We ran DD-r2SCAN + one-dimensional multiphonon theory with HSE06 coupling on Ta on Al's site in wurtzite AlN (P63mc) (net spin 2 μB at charge 0 and 3 μB at charge -1) (remark: the carrier changes its orbital on the way; from an extrapolated curve; such values missed their lab check badly, and real capture can be far faster) and found that its σn(T = 300 K) for direct multiphonon capture of an electron at a defect of charge 0 is 6.5e-14 cm².
We ran HSE06 + one-dimensional multiphonon theory on an osmium atom occupying a titanium lattice site (Os(Ti)) in rutile TiO2 (#136) (μ_tot(q = +3) = 1 μB, μ_tot(q = +2) = 2 μB) (remark: depends on the cell's size; the host also self-traps holes; depends on where the coupling is taken; such values missed their lab check badly, and real capture can be far faster) and found that its direct NMP hole capture cross section, 300 K, charge state +2 is 1.3e-15 cm², its direct NMP hole capture cross section, 150 K, charge state +2 is 1.2e-15 cm², its direct NMP hole capture cross section, 450 K, charge state +2 is 1.4e-15 cm², its direct multiphonon hole capture coefficient at 300 K for the defect in charge state +2 is 9.1e-09 cm³/s and its Ea of the hole-capture cross-section σp(T) around 300 K (initial charge state q = +2) is 0.00 eV.
We ran HSE06 + one-dimensional multiphonon theory on Ga on In's site next to a vacancy of In in bixbyite In2O3 (Ia-3) (on the In site with 6 O neighbours at a mean 2.19 Å and the In site with 6 O neighbours at a mean 2.19 Å, net spin 1 μB at charge -2 and 0 μB at charge -3, in a metastable form at charge -3) (remark: one charge is never the lowest (negative U); the carrier changes its orbital on the way; such values missed their lab check badly, and real capture can be far faster) and found that its σn(T = 300 K) for direct multiphonon capture of an electron at a defect of charge -2 is 2.4e-18 cm², its σn(T = 150 K) for direct multiphonon capture of an electron at a defect of charge -2 is 2e-20 cm², its σn(T = 450 K) for direct multiphonon capture of an electron at a defect of charge -2 is 2e-17 cm², its nonradiative electron capture coefficient at 300 K, direct multiphonon emission, for a center initially in charge state -2 is 6.1e-11 cm³/s and its thermal activation energy of σn near 300 K, electron capture at q = -2 is 0.15 eV.
When S on As's site next to a vacancy of As in zinc-blende GaAs (F-43m) (net spin 1 μB at charge +1 and 0 μB at charge 0) is calculated with DD-r2SCAN + one-dimensional multiphonon theory with HSE06 coupling (remark: one charge is never the lowest (negative U); one vibration describes it poorly; from an extrapolated curve; such values missed their lab check badly, and real capture can be far faster), the direct NMP hole capture cross section, 300 K, charge state 0 is 7.8e-15 cm².
When a manganese atom occupying a hafnium lattice site (Mn(Hf)) in HfSiO4 (#141) (μ_tot(q = +1) = 4 μB, μ_tot(q = 0) = 3 μB) is calculated with HSE06 + one-dimensional multiphonon theory (remark: the spin is unsure; other routes probably dominate; such values missed their lab check badly, and real capture can be far faster), the direct NMP hole capture cross section, 300 K, charge state 0 is 3.1e-17 cm², the direct NMP hole capture cross section, 150 K, charge state 0 is 4.6e-17 cm², the direct NMP hole capture cross section, 450 K, charge state 0 is 2.4e-17 cm², the direct multiphonon hole capture coefficient at 300 K for the defect in charge state 0 is 1.9e-10 cm³/s and the Ea of the hole-capture cross-section σp(T) around 300 K (initial charge state q = 0) is -0.02 eV.
We ran r2SCAN + one-dimensional multiphonon theory with HSE06 coupling on a pair made of a carbon vacancy and a vanadium atom occupying a silicon lattice site in 4H-SiC (at the hexagonal C site and the quasi-cubic Si site, total magnetic moment 1 μB (charge +2) and 2 μB (charge +1), metastable state of charge +1) (remark: such values missed their lab check badly, and real capture can be far faster) and found that its direct NMP hole capture cross section, 300 K, charge state +1 is 4.2e-18 cm².
When C on B's site in h-BN (P63/mmc) (net spin 1 μB at charge 0 and 0 μB at charge -1) is calculated with HSE06 + one-dimensional multiphonon theory (remark: such values missed their lab check badly, and real capture can be far faster), the σn(T = 300 K) for direct multiphonon capture of an electron at a defect of charge 0 is 2.2e-15 cm², the σn(T = 150 K) for direct multiphonon capture of an electron at a defect of charge 0 is 1.1e-15 cm², the σn(T = 450 K) for direct multiphonon capture of an electron at a defect of charge 0 is 3e-15 cm², the nonradiative electron capture coefficient at 300 K, direct multiphonon emission, for a center initially in charge state 0 is 2.4e-08 cm³/s and the thermal activation energy of σn near 300 K, electron capture at q = 0 is 0.02 eV.
We ran r2SCAN + one-dimensional multiphonon theory with HSE06 coupling on an oxygen interstitial (O(i)) in beta-Ga2O3 (#12) (N↑ − N↓ equivalent to 1 μB at q = -1 and 0 μB at q = -2, higher-lying local minimum at q = -2) (remark: one charge is never the lowest (negative U); a lower electronic state was found; the carrier changes its orbital on the way; the host also self-traps holes; from an extrapolated curve; other routes probably dominate; near or past the s-wave limit, so it only shows fast capture; such values missed their lab check badly, and real capture can be far faster) and found that its direct NMP hole capture cross section, 300 K, charge state -2 is 4e-14 cm².
When the tin-nitrogen pair (Sn(In)–N(O)) in ZnGaInO4 (#10) (cation-ordered cell, In site with 6 O neighbours (mean In–O 2.19 Å), O site with 1 Ga + 3 In neighbours (mean 2.15 Å), total moment 1 μB at q = +3 and 2 μB at q = +2, metastable configuration at q = +2) is calculated with HISS + one-dimensional multiphonon theory with HSE06 coupling (remark: it has rearranged away from the named sites; one charge is never the lowest (negative U); the pair isn't bound at some charges; one vibration describes it poorly; from an extrapolated curve; near or past the s-wave limit, so it only shows fast capture; such values missed their lab check badly, and real capture can be far faster), the σn(T = 300 K) for direct multiphonon capture of an electron at a defect of charge +3 is 1.6e-13 cm².
When the zinc-tin pair (Zn(Si)–Sn(Si)) in diamond cubic Si (μ_tot(q = -1) = 1 μB, μ_tot(q = -2) = 0 μB) is calculated with HSE06 + one-dimensional multiphonon theory (remark: such values missed their lab check badly, and real capture can be far faster), the σn(T = 300 K) for direct multiphonon capture of an electron at a defect of charge -1 is 1.6e-17 cm², the σn(T = 150 K) for direct multiphonon capture of an electron at a defect of charge -1 is 6.9e-18 cm², the σn(T = 450 K) for direct multiphonon capture of an electron at a defect of charge -1 is 2.1e-17 cm², the nonradiative electron capture coefficient at 300 K, direct multiphonon emission, for a center initially in charge state -1 is 3.3e-10 cm³/s and the thermal activation energy of σn near 300 K, electron capture at q = -1 is 0.02 eV.
When the hydrogen-indium pair (H(i)–In(Zn)) in B4 ZnO (N↑ − N↓ equivalent to 1 μB at q = +1 and 0 μB at q = 0, higher-lying local minimum at q = +1) is calculated with HISS + one-dimensional multiphonon theory with HSE06 coupling (remark: one charge is never the lowest (negative U); the pair isn't bound at some charges; near or past the s-wave limit, so it only shows fast capture; such values missed their lab check badly, and real capture can be far faster), the σn(T = 300 K) for direct multiphonon capture of an electron at a defect of charge +1 is 7.9e-13 cm².
We ran HSE06 + one-dimensional multiphonon theory on a nickel atom occupying a titanium lattice site (Ni(Ti)) in antiferrodistortive TiSrO3 (μ_tot(q = 0) = 0 μB, μ_tot(q = -1) = 1 μB) (remark: one charge is never the lowest (negative U); the carrier changes its orbital on the way; depends on the cell's size; may include a distortion of the host itself; from an extrapolated curve; other routes probably dominate; such values missed their lab check badly, and real capture can be far faster) and found that its σn(T = 300 K) for direct multiphonon capture of an electron at a defect of charge 0 is 9.8e-21 cm², its σn(T = 150 K) for direct multiphonon capture of an electron at a defect of charge 0 is 3.7e-21 cm², its σn(T = 450 K) for direct multiphonon capture of an electron at a defect of charge 0 is 2.9e-20 cm², its nonradiative electron capture coefficient at 300 K, direct multiphonon emission, for a center initially in charge state 0 is 1.1e-13 cm³/s and its thermal activation energy of σn near 300 K, electron capture at q = 0 is 0.06 eV.
We ran DD-r2SCAN + one-dimensional multiphonon theory with HSE06 coupling on W on Hf's site next to a vacancy of O in monoclinic HfO2 (P21/c) (on the O site with 4 Hf neighbours at a mean 2.20 Å, net spin 1 μB at charge +1 and 2 μB at charge 0) (remark: other routes probably dominate; such values missed their lab check badly, and real capture can be far faster) and found that its σn(T = 300 K) for direct multiphonon capture of an electron at a defect of charge +1 is 2.3e-21 cm².